Simulation summary

With HSE, we obtain for LaCrF<sub>6</sub> (space group Fm-3m) a unit cell dimension a of 8.468 Å.